First-principles data

| Crystal | Symmetry | Case | Theory | Remark | Substitution energy E_sub [eV] |
|---|---|---|---|---|---|
| orthorhombic ordered In0.25Ga0.25Al0.5Sb | #38 | Zn substitutional on Ga (site 2 of 2), 1 in 4 | LDA | doubtful: it includes the strain energy of another functional's geometry | 0.5 |
| hexagonal ZrAuIn | #186 | Hf substitutional on Zr, 1 in 12 | HSE | doubtful: it includes the strain energy of another functional's geometry | 0.3 |
| monoclinic tungsten diarsenide (WAs2) | #12 | Br substitutional on As (6-fold site), 1 in 24 | HSE | - | 2.7 |
| pyrite-type ruthenium(IV) oxide | - | Y substitutional on Ru, 1 in 8 | PET-OMat-S (machine-learned potential) | - | -5.5 |
| monoclinic ordered Ga0.5Al0.5P0.75Sb0.25 | #6 | Hg substitutional on Ga (next to 3 P and 1 Sb), 1 in 8 | r²SCAN | - | 1.7 |
| double perovskite strontium aluminum niobate | - | Be substitutional on Al, 1 in 4 | GGA-PBEsol | - | 4.5 |
| cubic AgIn3 | #221 | Sn substitutional on In (10-fold site), 1 in 18 | PET-OMat-S (machine-learned potential) | - | 0.1 |
| Pb2SnSe2Te | P-3m1 | I substituting for Te, 1 in 4 | rev-vdW-DF2 | doubtful: it includes the strain energy of another functional's geometry | -0.2 |
| tetragonal Ru3RhAl4 | #123 | Sn substitutional on Al (next to 4 Rh and 4 Ru), 1 in 16 | r²SCAN+SOC | - | 1.6 |
| orthorhombic Ag2HgSnS2Te2 | #42 | Au substitutional on Ag, 1 in 8 | r²SCAN+rVV10 | - | 0.4 |
| rhombohedral Ti2CSb | #166 | B substitutional on C, 1 in 7 | r²SCAN | - | 0.8 |
| Sc2Te3 | P-1 | Sb substituting for Te (4-fold site), 1 in 18 | LDA | doubtful: it includes the strain energy of another functional's geometry | 1.6 |
| As2Se3 | C2/m | V substituting for As (3-fold site), 1 in 12 | MACE-MPA-0 (machine-learned potential) | doubtful: it includes the strain energy of another functional's geometry | -0.9 |
| cubic calcium metasilicate perovskite | - | W substitutional on Ca, 1 in 8 | mBEEF | - | 12.3 |
| Zr2V3Ir | R-3m | Ta substituting for V, 1 in 12 | TM | doubtful: it includes the strain energy of another functional's geometry | 0.2 |
| monoclinic AlB2P2As | #5 | Se substitutional on P (next to 2 Al and 2 B), 1 in 12 | GGA-PBEsol | doubtful | 0.5 |